Calculated properties

With r2SCAN shifted to the HSE06 gap with spin–orbit coupling, we obtain for Li2TeCl6 [P-31m, trigonal] a refractive index at 589 nm (across c) of 2.28 and a refractive index at 589 nm (along c) of 2.21.
Calculations on CsTl5O8 [C2/m] with r2SCAN shifted to the HSE06 gap yield a refractive index at 589 nm (at 51° from a) of 2.63, a refractive index at 589 nm (along b) of 2.64 and a refractive index at 589 nm (at 37° from c) of 2.68.
With r2SCAN+U shifted to the HSE06 gap, we obtain for the lithium manganese tantalum oxide Li3MnTaO6 [C2, monoclinic] a refractive index at 589 nm (perpendicular to the ab plane) of 2.08, a refractive index at 589 nm (along b) of 2.17 and a refractive index at 589 nm (along a) of 2.19.
With r2SCAN+U shifted to the HSE06 gap, we obtain for CaGa2MoO6 [C2/c] a refractive index at 589 nm (at 24° from a) of 1.99, a refractive index at 589 nm (along b) of 2.01 and a refractive index at 589 nm (at 33° from c) of 2.14.
Calculations on TlSO2Cl [P21, monoclinic] with r2SCAN+rVV10 shifted to the HSE06 gap yield a refractive index at 589 nm (at 37° from a) of 1.87, a refractive index at 589 nm (at 11° from c) of 2.04 and a refractive index at 589 nm (along b) of 2.06.
With r2SCAN+rVV10 shifted to the HSE06 gap, we obtain for C10S2Cl6 [Pc, monoclinic] a refractive index at 589 nm (along b) of 1.87, a refractive index at 589 nm (at 23° from c) of 2.41 and a refractive index at 589 nm (at 54° from a) of 2.55.
With r2SCAN+U+rVV10 shifted to the HSE06 gap, we obtain for CoClF2 [P-1] a refractive index at 589 nm (nearly perpendicular to the ab plane) of 1.51, a refractive index at 589 nm (at 12° from a) of 1.57 and a refractive index at 589 nm (at 14° from b) of 1.78.
Calculations on C6H12N2O6P2Zn2 [P21/c, monoclinic] with r2SCAN+rVV10 shifted to the HSE06 gap yield a refractive index at 589 nm (at 10° from a) of 1.66, a refractive index at 589 nm (nearly perpendicular to the ab plane) of 1.67 and a refractive index at 589 nm (along b) of 1.68.
With r2SCAN shifted to the HSE06 gap, we obtain for CaH2P4O12 [P21/c, monoclinic] a refractive index at 589 nm (at 38° from a) of 1.52, a refractive index at 589 nm (at 35° from c) of 1.53 and a refractive index at 589 nm (along b) of 1.57.
With r2SCAN+rVV10 shifted to the HSE06 gap, we obtain for Sm(NH2SO3)3·2H2O [P-1] a refractive index at 589 nm (at 30° from a) of 1.60, a refractive index at 589 nm (at 50° from b) of 1.62 and a refractive index at 589 nm (at 18° from c) of 1.63.
Calculations on PtH2Cl6 [C2/c, monoclinic] with r2SCAN+rVV10 shifted to the HSE06 gap yield a refractive index at 589 nm (nearly perpendicular to the bc plane) of 2.05, a refractive index at 589 nm (along b) of 2.12 and a refractive index at 589 nm (at 3° from c) of 2.28.
Calculations on the rubidium cobalt oxide RbCoO2 [I-42d, tetragonal] with r2SCAN+U shifted to the HSE06 gap yield a refractive index at 589 nm (across c) of 2.12 and a refractive index at 589 nm (along c) of 2.07.
With r2SCAN shifted to the HSE06 gap with spin–orbit coupling, we obtain for the lead scandium indium bromide Pb2ScInBr8 [P2/m, monoclinic] a refractive index at 589 nm (at 45° from a) of 2.32, a refractive index at 589 nm (at 44° from c) of 2.41 and a refractive index at 589 nm (along b) of 2.51.
Calculations on ordered Sn0.5Si3.5N5 [Pc, monoclinic] with r2SCAN shifted to the HSE06 gap yield a refractive index at 589 nm (along b) of 2.09, a refractive index at 589 nm (at 28° from c) of 2.11 and a refractive index at 589 nm (at 11° from a) of 2.16.
With r2SCAN+U shifted to the HSE06 gap, we obtain for BaMnF4 [I41/amd] a refractive index at 589 nm (across c) of 1.43 and a refractive index at 589 nm (along c) of 1.46. In experiments on BaMnF4 (Cmc21), the refractive index is 1.505 (at 589 nm, greatest principal value) and the refractive index is 1.499 (at 589 nm, middle principal value).
Calculations on C3H10ClNO3 [P212121, orthorhombic] with r2SCAN+rVV10 shifted to the HSE06 gap yield a refractive index at 589 nm (along a) of 1.53, a refractive index at 589 nm (along b) of 1.57 and a refractive index at 589 nm (along c) of 1.52.
Calculations on the barium silver plutonium oxide BaAgPuO5 [C2/c, monoclinic] with r2SCAN shifted to the HSE06 gap yield a refractive index at 589 nm (at 22° from a) of 2.39, a refractive index at 589 nm (at 48° from c) of 2.72 and a refractive index at 589 nm (along b) of 2.76.
With r2SCAN+rVV10 shifted to the HSE06 gap, we obtain for Rb4P21I [Cmcm, orthorhombic] a refractive index at 589 nm (along a) of 2.83, a refractive index at 589 nm (along b) of 2.54 and a refractive index at 589 nm (along c) of 2.64.
With r2SCAN shifted to the HSE06 gap with spin–orbit coupling, we obtain for Ca2NAt [R-3m, rhombohedral] a refractive index at 589 nm (across c) of 2.57 and a refractive index at 589 nm (along c) of 2.66.
With r2SCAN+rVV10 shifted to the HSE06 gap, we obtain for ZnN6O14 [Fdd2] a refractive index at 589 nm (along a) of 1.99, a refractive index at 589 nm (along b) of 1.80 and a refractive index at 589 nm (along c) of 1.82.
With r2SCAN shifted to the HSE06 gap, we obtain for the lithium magnesium uranium sulfide Li3Mg2US6 [C2/m, monoclinic] a refractive index at 589 nm (perpendicular to the ab plane) of 2.39, a refractive index at 589 nm (along b) of 2.47 and a refractive index at 589 nm (along a) of 2.47.
Calculations on BaTcO4Cl [C2/m, monoclinic] with r2SCAN shifted to the HSE06 gap yield a refractive index at 589 nm (along b) of 1.85, a refractive index at 589 nm (perpendicular to the ab plane) of 1.90 and a refractive index at 589 nm (along a) of 1.93.
With r2SCAN shifted to the HSE06 gap, we obtain for Sr2CuNpS5 [Cmc21] a refractive index at 589 nm (along a) of 2.34, a refractive index at 589 nm (along b) of 2.44 and a refractive index at 589 nm (along c) of 2.42.
With r2SCAN+rVV10 shifted to the HSE06 gap, we obtain for C8H14N2O2 [P-1, triclinic] a refractive index at 589 nm (at 29° from a) of 1.55, a refractive index at 589 nm (at 46° from b) of 1.69 and a refractive index at 589 nm (at 48° from c) of 1.91.